First-principles data

coincidence interface of NiAl(110) with N-terminated wurtzite AlN(000-1), 8:11 coincidence cell, rotation angle 12.4°, AlN strained by 3.7% and -2.7% | r2SCAN+rVV10 (remark: the same calculation in r2SCAN missed its lab check; an idealized interface; the partner is strained, as a thick film wouldn't be; a lower structure may exist) | W_sep for adhesive failure, both faces keeping their interfacial atoms: 4.39 J/m²
Ba-doped polar orthorhombic ZrO₂ (Pca2₁) with Ba on 9.38% of cation sites and charge-compensating vacancies on 4.69% of O sites, 0 GPa, one Zr₂₉Ba₃O₆₁ quasirandom supercell, spatially uniform +P to −P switching, cross-plane oxygen motion through Pbcm | r2SCAN+rVV10 (remark: the polar phase is strongly distorted; includes an atom's hop to another site) | volume per cation at the transition state: 34.67 Å^3 | theoretical band-gap energy (at the transition state): 3.94 eV
gaseous IrH2⁺, triplet, cation of: iridium dihydride | ωB97M-V//ωB97X-D3(BJ) (remark: the singlet is spin-contaminated, so the true gap is probably about twice this) | electronic energy difference (singlet minus triplet): 0.26 eV
gaseous SnCl(OH)2⁻, singlet, anion of: chlorodihydroxotin | ωB97X-D3(BJ) | Sn partial atomic charge (Hirshfeld): 0.18 e | Cl partial atomic charge (Hirshfeld): -0.45 e | minimum Hirshfeld fragment charge q(OH) of one hydroxo ligand: -0.37 e | highest Hirshfeld charge on an OH ligand: -0.36 e
gaseous Ru(CO)3(NH3), name: amminetricarbonylruthenium | binary-encounter-Bethe (BEB) theory on Hartree-Fock orbitals with an ωB97M-V threshold (remark: not checked against measurements; Hartree-Fock's electronic state may differ from DFT's) | total ionisation cross section σ_ion for 50 eV electrons: 15.6 Å² | total ionisation cross section σ_ion for 70 eV electrons: 17.0 Å² | total ionisation cross section σ_ion for 100 eV electrons: 17.1 Å² | total ionisation cross section σ_ion for 200 eV electrons: 14.3 Å² | total ionisation cross section σ_ion for 500 eV electrons: 8.80 Å² | total ionisation cross section σ_ion for 1000 eV electrons: 5.44 Å²
silicon dangling bond back-bonded to three oxygen atoms near the interface of SiO₂ with Si₀.₇₅Ge₀.₂₅(110) coherently strained to Si, 4.3 Å into the amorphous SiO2 from interface 2, total charge +1, reaction: Si-H + H on an anion → bare Si + H2 | r2SCAN + harmonic transition-state theory (remark: one path at one site in one model; only H's modes are counted; no tunnelling; the same calculation in HSE06 missed its lab check) | k_H/k_D for the forward reaction at 125 °C: 3.7 | k_H/k_D for the forward reaction at 400 °C: 2.3 | deuterium kinetic isotope effect (k_H/k_D) for the backward reaction at 125 °C: 1.9 | deuterium kinetic isotope effect (k_H/k_D) for the backward reaction at 400 °C: 1.8
freestanding HfO₂ membrane with (010) faces and 12 cation layers, derived from the monoclinic P21/c polymorph, adsorbate-free | r2SCAN+rVV10 (remark: not checked against measurements; the k-mesh can miss a band edge) | depth of the bulk conduction band minimum below the mean vacuum level of the two faces: 3.69 eV
the gas-phase dissociative electron attachment e⁻ + GeF2Br → GeFBr⁻ + F | PBE0-D3(BJ)//ωB97X-D3(BJ) (remark: not checked against measurements) | 0 K thermochemical limit for the reaction: 1.81 eV